Simulation summary

r²SCAN+rVV10 predicts that the band of the bend of OH bonded to Hf (one mode per cell) at the reacting site before the step O-H* + WF6 → O-WF5* + HF on hydroxylated m-HfO2(-111) surface (OH coverage: 2.3 nm⁻² terminal, 2.3 nm⁻² bridging) (simulation cell of 1.3 nm²) (remark: not checked against measurements) has an infrared intensity per cell for polarization perpendicular to the surface of 23 km/mol. r²SCAN+rVV10 predicts that a Br atom (no bond to the surface; accepting 3 H bonds from N) of reacted HBr (split into Br (with no bond to the surface) and H (on N)) on AlN(0001), with NH2 on three in four of the top Al atoms and NH3 on the rest (coverage 1.00 per nm²) (remark: the slab has an unscreened polarization field; other products may be lower) has a smallest hydrogen–acceptor separation in hydrogen bonds donated to this atom by nitrogen of 2.17 Å and a vertical position with respect to the top non-H surface atom prior to adsorption of 2.6 Å. PBEsol on r²SCAN geometries predicts that Al in an interstitial position in NiSi (nickel monosilicide) in Pnma, #62 (remark: not checked against measurements; it pushes an atom of Ni off its site) has an E_sol(Al) vs. bulk Al of 2.21 eV. rev-vdW-DF2 predicts that an adlayer of atomic N on Ni-terminated δ-Ni2Si(100) (axes b < a < c) (1.05 nm² cell) (remark: not checked against measurements) has an average formation energy per adsorbate at a coverage of 1.0 nm⁻², relative to gas-phase N2 of 0.07 eV and an average formation energy per adsorbate at a coverage of 3.8 nm⁻², relative to gas-phase N2 of 0.18 eV.